Simulation summary

Calculations on ordered Ta₀.₅Nb₀.₅VO₅ (space group No. 38) with hybrid DFT (HSE06) yield a calculated Eg of 2.88 eV.

With vdW-DF2, we obtain for ordered Ta₀.₅Nb₀.₅Pt (space group No. 12) (biaxially strained by +2.4% in the (001) plane) an electronic density of states near the Fermi level (within about 0.2 eV) of 1.047 states/eV per atom, an E(ε) − E(0) of 21.11 meV atom⁻¹ and an average in-plane normal stress (+ tensile, − compressive) of 7.280 GPa.

With hybrid DFT (HSE06), we obtain for chalcopyrite MgGeP₂ (biaxially strained by +1% in the (100) plane) a lattice constant c of 10.72 Å, a density of 2.964 g cm⁻³, a mean nearest-neighbour (NN) spacing of 2.390 Å, a shortest center-to-vertex distance in the P coordination polyhedron of 2.336 Å, a maximum first-shell P–neighbour separation r_max of 2.549 Å and a strain perpendicular to the (100) plane of -0.985 %. In experiments on unstrained MgGeP2 (sphalerite, F-43m), the density is 2.92 g/cm³ (298 K, X-ray).

With PET-OMat-S (machine-learned potential), we obtain for CaRh₂GaSi (space group No. 107) (at a pressure of 10 GPa) (remark: without LO-TO splitting) a highest phonon wavenumber at q = 0 (without LO–TO splitting) of 397 cm⁻¹.

Calculations on AlBiO₄ (space group No. 65) with DFT-PBEsol yield a mean atomic volume of 11.3 Å^3/atom.

Calculations on Li2AgSn (space group F-43m) with PET-MAD-S 1.6 (machine-learned potential) yield a lowest q = 0 optical phonon frequency ν_opt (minus sign if imaginary) of 124.0 cm⁻¹.

With hybrid DFT (HSE06), we obtain for Sc2CdSe4 (space group Fd-3m) a calculated lowest direct band-gap energy E_dir of 1.396 eV.

With SCAN, we obtain for MgBi₂HfO₆ (space group No. 146) an electron effective mass m* of 0.62 mₑ.

Calculations on NaLiTeO4 (space group I-4) (+2.4% uniaxial strain along [110], other dimensions held) with PBEsol+D3(BJ) (remark: doubtful: it relaxed to a cell whose proportions differ from the given one's by over 8%) yield an E(ε) − E(0) of 1.215 meV atom⁻¹ and a uniaxial stress σ (positive in tension) of 1.199 GPa.

Calculations on MoRu₂Ag (space group No. 123) with DFT-PBEsol (remark: without LO-TO splitting) yield a highest phonon wavenumber at q = 0 (without LO–TO splitting) of 219 cm⁻¹.

With DFT (r2SCAN), we obtain for Ti₂TaWN₄ (space group No. 139) a formation energy of -1.21 eV/atom.

With AM05, we obtain for LiAgS (space group No. 216) a formation energy of -0.63 eV/atom.

With LDA (VWN), we obtain for TaTiNb₄Si₄ (space group No. 83) (biaxially strained by +1% in the (001) plane) an electronic density of states near the Fermi level (within about 0.2 eV) of 0.580 states/eV per atom.

Calculations on SnSeTe (space group No. 164) ((0001) plane strained biaxially by +3%, remaining dimensions unchanged) with DFT (LDA) yield an E(ε) − E(0) of 17.26 meV atom⁻¹ and an average in-plane normal stress (+ tensile, − compressive) of 3.346 GPa.

Calculations on Cu2HgSiSe3S (space group Cm) with DFT-PBEsol yield a transverse sound velocity vt of the polycrystalline aggregate of 2.070 km/s and a ΘD (elastic) of 250.0 K.

With DFT-PBEsol, we obtain for RbPbIrH₆ (space group No. 156) a c13 of 7.43 GPa, a c33 of 21.07 GPa, a c44 of 5.71 GPa, a ν (Hill average) of 0.281, a polycrystalline longitudinal elastic wave velocity vl of 2.235 km/s and a transverse sound velocity vt of the polycrystalline aggregate of 1.234 km/s.

Calculations on K₂NaBi (space group No. 194) ((0001) plane strained biaxially by -3%, remaining dimensions unchanged) with r²SCAN+D3(BJ)-ATM yield an E(ε) − E(0) of 9.640 meV atom⁻¹ and an average in-plane normal stress (+ tensile, − compressive) of -1.441 GPa.

With SevenNet-0 (machine-learned potential), we obtain for Co₂PdSi₂ (space group No. 127) a compression modulus of 199 GPa.

With MS0, we obtain for BeZnTe₂ (space group No. 115) a formation energy of -0.44 eV/atom.

Calculations on AgAl₅ (space group No. 164) with DFT-PBEsol yield a room-temperature resistivity of 6.5 μΩ cm.

Calculations on SnGe4 (space group R3m) (at 1.5 GPa) with BLYP yield an electronic density of states near the Fermi level (within about 0.2 eV) of 0.080 states/eV per atom.

Calculations on RbH₂I (space group No. 59) (at the lattice parameters of CsH₂I) with DFT (r2SCAN) yield a lowest q = 0 optical phonon frequency ν_opt (minus sign if imaginary) of -152.3 cm⁻¹, an average electronic part of the relative permittivity of 2.449 and a n_avg (long-wavelength limit, mean over directions) of 1.565.

Calculations on NiGaO₃ (space group No. 194) (biaxially strained by +0.5% in the (11-20) plane) with HSEsol yield a max. atomic spin moment ms of 0.943 μB, an E(ε) − E(0) of -51.94 meV atom⁻¹ and an average in-plane normal stress (+ tensile, − compressive) of -6.448 GPa.

With DFT-PBEsol, we obtain for Ni2AuIn (space group P4/mmm) (on the lattice of Pd2AuIn) a lowest q = 0 optical phonon frequency ν_opt (minus sign if imaginary) of 61.38 cm⁻¹.

Calculations on ordered Al₀.₅Ga₀.₅N (space group No. 31) with DFT (r2SCAN) yield a compression modulus of 204 GPa.

With OFR2, we obtain for Ga₄AsBi₃ (space group No. 215) a mean atomic volume of 28.9 Å^3/atom.

With hybrid DFT (HSE06), we obtain for In2Ga2Al3Sb7 (space group R3m) a calculated Eg of 0.59 eV.

Calculations on ordered NaBa₀.₅Sr₀.₅Sb (space group No. 115) with DFT-PBEsol yield a formation energy of -0.78 eV/atom.

With DFT (r2SCAN), we obtain for MoNi (space group No. 51) a mean atomic volume of 12.9 Å^3/atom.

With N12, we obtain for SnAgIn (space group No. 129) a formation energy of -0.04 eV/atom.

Calculations on Au₄ZnGe₂ (space group No. 123) (at the lattice parameters of Rh₄ZnGe₂) with DFT-PBEsol yield an electronic density of states near the Fermi level (within about 0.2 eV) of 0.272 states/eV per atom.

With PET-MAD-S 1.6+D3(BJ) (machine-learned potential), we obtain for AlPO₄ (space group No. 65) a mean κ_lat (T = 300 K) of 57.27 W m⁻¹ K⁻¹ and an isotopically pure lattice thermal conductivity κ_pure at room temperature, averaged over x, y and z of 57.45 W m⁻¹ K⁻¹.